Compound & Symmetry & Method & Result \\
\hline
LaBi2O4Cl & P4/mmm & r2SCAN+rVV10 & change of the mean refractive index with pressure 10.20 10⁻³ per GPa; largest stress-optic coefficient 14.01 per TPa; largest acousto-optic figure of merit for longitudinal sound 20.51 10⁻¹⁵ s³/kg; largest Brillouin figure n⁷p²/ρv 387 10⁻⁹ m² s/kg \\
Bi2CdS4 & #227 & DFT (r2SCAN) & change of the mean refractive index with pressure 0.45 10⁻³ per GPa; largest stress-optic coefficient 74.31 per TPa; largest acousto-optic figure of merit for longitudinal sound 21.63 10⁻¹⁵ s³/kg; largest Brillouin figure n⁷p²/ρv 252.2 10⁻⁹ m² s/kg \\
Au3ScCl6 & #163 & r2SCAN+rVV10 & change of the mean refractive index with pressure 64.07 10⁻³ per GPa; largest stress-optic coefficient 47.5 per TPa; largest acousto-optic figure of merit for longitudinal sound 240.9 10⁻¹⁵ s³/kg; largest Brillouin figure n⁷p²/ρv 1265.7 10⁻⁹ m² s/kg \\
Sr2PBr & #166 & r2SCAN+rVV10 & change of the mean refractive index with pressure 22.06 10⁻³ per GPa; largest stress-optic coefficient 5.85 per TPa; largest acousto-optic figure of merit for longitudinal sound 21.3 10⁻¹⁵ s³/kg \\
double perovskite barium indium tantalate & - & r2SCAN+rVV10 & change of the mean refractive index with pressure -0.56 10⁻³ per GPa; largest stress-optic coefficient 2.6 per TPa; largest acousto-optic figure of merit for longitudinal sound 0.35 10⁻¹⁵ s³/kg; largest Brillouin figure n⁷p²/ρv 2.9 10⁻⁹ m² s/kg \\
NaGaI3Br & #14 & r2SCAN+rVV10 & change of the mean refractive index with pressure 85.24 10⁻³ per GPa; largest stress-optic coefficient 49.78 per TPa; largest acousto-optic figure of merit for longitudinal sound 232.7 10⁻¹⁵ s³/kg; largest Brillouin figure n⁷p²/ρv 978.6 10⁻⁹ m² s/kg \\
Ba2InNbO6 & Fm-3m & DFT (r2SCAN) & change of the mean refractive index with pressure -0.94 10⁻³ per GPa; largest stress-optic coefficient 2.61 per TPa; largest acousto-optic figure of merit for longitudinal sound 0.44 10⁻¹⁵ s³/kg; largest Brillouin figure n⁷p²/ρv 4.1 10⁻⁹ m² s/kg \\
tellurium(IV) chloride (TeCl4) & #43 & r2SCAN+rVV10 & change of the mean refractive index with pressure 106.11 10⁻³ per GPa; largest stress-optic coefficient 56.97 per TPa; largest acousto-optic figure of merit for longitudinal sound 245.2 10⁻¹⁵ s³/kg; largest Brillouin figure n⁷p²/ρv 2226.1 10⁻⁹ m² s/kg \\
matlockite-type barium hydride bromide & - & DFT (r2SCAN) & change of the mean refractive index with pressure 17.85 10⁻³ per GPa; largest stress-optic coefficient 7.32 per TPa; largest acousto-optic figure of merit for longitudinal sound 14.9 10⁻¹⁵ s³/kg \\
rubidium metatitanate (Rb2TiO3) & #64 & r2SCAN+rVV10 & change of the mean refractive index with pressure 11.66 10⁻³ per GPa; largest stress-optic coefficient 5.7 per TPa; largest acousto-optic figure of merit for longitudinal sound 5.57 10⁻¹⁵ s³/kg; largest Brillouin figure n⁷p²/ρv 138.1 10⁻⁹ m² s/kg \\
La2SeF4 & R-3m & DFT (r2SCAN) & change of the mean refractive index with pressure 1.77 10⁻³ per GPa; largest stress-optic coefficient 8.6 per TPa; largest acousto-optic figure of merit for longitudinal sound 1.69 10⁻¹⁵ s³/kg; largest Brillouin figure n⁷p²/ρv 42.2 10⁻⁹ m² s/kg \\
CaZnF4 & #88 & DFT (r2SCAN) & change of the mean refractive index with pressure 2.94 10⁻³ per GPa; largest acousto-optic figure of merit for longitudinal sound 0.87 10⁻¹⁵ s³/kg; largest Brillouin figure n⁷p²/ρv 33.3 10⁻⁹ m² s/kg \\